DFT results

Calculations on a 4-layer stack of InSe in AbbA CaaC AccA CbbC stacking (stacking written from the bottom layer up, anion sites capitalized) with HSE06 on r2SCAN+rVV10 geometries (remark: not checked against measurements) yield a share of the CBM partial charge density in layer 1 from the bottom of 20 %, a share of the CBM partial charge density in layer 2 from the bottom of 30 %, a share of the CBM partial charge density in layer 3 from the bottom of 30 % and a share of the CBM partial charge density in layer 4 from the bottom of 20 %.